First-principles data

Crystal & System & Theory & Remark & Result \\
\hline
W$_2$B contact on Si(110) & - & r2SCAN with HSE06 band edges & this method failed its lab check & electron barrier 0.49 eV; hole barrier 0.63 eV \\
MgSe0.9375S0.0625–Cd0.75Hg0.25S heterointerface grown on MgSe0.9375S0.0625(001) & - & HSE06+SOC & - & electron barrier from the first layer into the second -1.520 eV; hole barrier from the first layer into the second -0.452 eV; calculated first layer's gap 3.546 eV; calculated second layer's gap 1.573 eV \\
amorphous Sn0.6Zr0.4O2 on 4H-SiC & - & r2SCAN with hybrid band edges & a learned potential made the glass & hole barrier 1.989 eV \\
MoSi-terminated Mo$_3$Si(001)/Ag(111) interface & - & r2SCAN+rVV10 & - & work of separation 2.61 J/m²; work of adhesion (at most twice the metal's surface energy) 2.48 J/m²; contact angle 0 degrees; spacing 2.37 Å \\
Fd-3m Si(111) on C2/m MgMoO4(110) & - & r2SCAN+rVV10 & - & shortest distance across 1.71 Å \\
crystalline Zr$_3$MoN$_4$–amorphous ZrO$_2$ interface, interfacial oxygen 4.5 nm⁻² & - & r²SCAN & a learned potential made the glass; this method failed its lab check & effective work function 4.204 eV \\
VCoSi on c-BN(001) & - & r²SCAN & - & interface energy 4.38 J/m² \\
CaS(100) [Fm-3m] on top of ZnIn$_2$Se$_4$(100) [I-4] & - & r2SCAN+rVV10 & - & work of separation 0.28 J/m²; shortest distance across 3.26 Å; interface dipole -0.37 eV \\
CaO$_2$H$_2$(0001) [P-3m1] on top of LaVO$_4$(010) [P2$_1$/c] & - & r2SCAN+rVV10 & - & work of separation 0.48 J/m²; shortest distance across 1.88 Å; interface dipole -1.71 eV \\
largely disordered Ca–amorphous Al$_2$O$_3$ interface & - & r2SCAN with HSE06 band edges & a learned potential made the glass; doubtful & hole barrier 5.438 eV \\
Ce(001) on CaF2(111) (fluorite structure) & - & r2SCAN+rVV10 with HSE06 band edges & - & electron barrier 2.19 eV \\
Mg$_2$Ge(111) [Fm-3m] with a TaS$_2$(0001) [P6$_3$/mmc] overlayer & - & r2SCAN+rVV10 with HSE06 band edges & this method failed a lab check: a barrier's change between two metals on one substrate & electron barrier 0.51 eV; hole barrier -0.09 eV \\
film of amorphous Hf$_{0.5}$Nb$_{0.5}$O$_{1.37}$N$_{0.59}$ on GaN & - & r2SCAN with hybrid band edges & a learned potential made the glass & hole barrier 0.13 eV \\
bismuth replacing silicon at the interface between type-B CoSi$_2$(111) and Si(111) & 0.65×10¹⁴ per cm² & r²SCAN & the contact is strongly strained; an idealized interface; this method failed its lab check & segregation energy (from the interior of Si) -0.83 eV; segregation energy (from the interior of CoSi2) -2.09 eV \\
ScSe(100) [Fm-3m] on top of CaCd$_2$As$_2$(0001) [P-3m1] & - & r2SCAN+rVV10 & this method failed a lab check: work of separation & work of separation 0.73 J/m² \\
BaTiO$_3$(110) [P4mm] with a NiAl(110) [Pm-3m] overlayer & - & r2SCAN+rVV10 with HSE06 band edges & this method failed a lab check: a barrier's change between two metals on one substrate & electron barrier 0.03 eV; hole barrier 3.25 eV \\
CeO$_2$(110)/Pt(001) interface & - & r2SCAN+rVV10 & this method failed a lab check: a work of adhesion's change between two substrates & work of separation 1.66 J/m²; work of adhesion (at most twice the metal's surface energy) 1.66 J/m²; contact angle 110 degrees \\
SnSe$_2$/ZrNCl van der Waals heterostructure & - & r2SCAN+rVV10 with HSE06 band edges & this method failed a lab check: barrier for holes & hole barrier from the lower sheet into the upper -0.901 eV \\
InGa$_3$N$_4$(010) [Cm] [wurtzite (11-20)] with a ThTe(100) [Pm-3m] overlayer & - & r2SCAN+rVV10 with HSE06 band edges & this method failed a lab check: a barrier's change between two metals on one substrate & electron barrier 0.50 eV; hole barrier 1.68 eV \\
Ni$_3$Ti–amorphous ZrO$_2$ interface & - & r2SCAN with HSE06 band edges & a learned potential made the glass; doubtful & hole barrier 3.774 eV \\
PtSi contact on Si(001), with interfacial N & - & r²SCAN & - & interface energy 0.56 J/m² \\
film of amorphous Si$_{0.8}$Ta$_{0.2}$O$_{1.28}$N$_{0.55}$ on GaN & - & r²SCAN & a learned potential made the glass & insulator density 3.555 g/cm³; insulator's optical permittivity 2.974 \\
amorphous Nb0.8La0.2O2.3 on GaN & - & r2SCAN with hybrid band edges & a learned potential made the glass & hole barrier 1.046 eV \\
FeP$_2$(010) [Pnnm] with a TaSi$_2$(0001) [P6$_4$22] overlayer & - & r2SCAN+rVV10 with HSE06 band edges & this method failed a lab check: a barrier's change between two metals on one substrate & electron barrier 0.28 eV; hole barrier 1.33 eV \\
K$_3$OI(100) [Pm-3m] with a NdTe(100) [Fm-3m] overlayer & - & r2SCAN+rVV10 with HSE06 band edges & this method failed a lab check: a barrier's change between two metals on one substrate; 4f levels left out & electron barrier 0.13 eV; hole barrier 2.23 eV \\
Pm-3m SrTiO3(100) on P-43m Cu3NbS4(100) & - & r2SCAN+rVV10 with HSE06 band edges & - & valence offset (film less substrate) 0.04 eV; conduction offset (film less substrate) 0.79 eV \\
2L-AuSe & - & r2SCAN+rVV10 & - & normal stiffness 66.1 GPa/nm; shear stiffness 35.5 GPa/nm; gap between the layers' outermost nuclei 1.590 Å \\
largely disordered AgBa–amorphous ZrO$_2$ interface & - & r²SCAN & a learned potential made the glass; this method failed its lab check & effective work function 3.600 eV \\
PtTe$_2$–WS$_2$ monolayer interface & - & r2SCAN+rVV10 with HSE06 band edges & this method failed a lab check: a barrier's change between two contacts, against spectra & electron barrier 0.627 eV; hole barrier 1.439 eV \\
Mg(10-10)–ZrS$_2$ monolayer interface & - & r2SCAN+rVV10 & - & unrelaxed work of separation 1.122 J/m²; spacing 1.901 Å; work function of the contact 3.785 eV; change of vacuum level on adding the sheet 1.445 eV \\
Cu2WS4 on HfSe3 & - & r2SCAN+rVV10 with HSE06 band edges & this method failed a lab check: barrier for holes & hole barrier from the lower sheet into the upper 0.671 eV \\
Cu$_2$CdGeTe$_4$(001) [I-42m]/MgSe$_2$(100) [Pa-3] stack & - & r2SCAN+rVV10 with HSE06 band edges & - & valence offset (film less substrate) 0.78 eV; conduction offset (film less substrate) -1.36 eV \\